First-principles data

[PET-MAD-S 1.6 (machine-learned potential)] Sb2Te2S, atomically thin sheet: mixing enthalpy ΔH_mix with respect to Sb2Te3 and Sb2S3 in the same 2D structure = 24.99 meV atom⁻¹